With RPBE, we obtain for the (0001) surface of Ti3Pt2C2 in R-3m (remark: on (0001), next to Pt) a RPBE activation energy for H2O dissociation from the gas phase of 1.54 eV and a RPBE transition-state energy for H2O dissociation of 1.54 eV.

Calculations on Al2CTe in I-42d with HSE06+D3 yield a calculated direct band gap of 1.32 eV, a calculated fundamental gap including spin–orbit effects of 1.19 eV, a D_calc of 4.49 g/cm3 and an energy relative to competing phases of 77 meV/atom.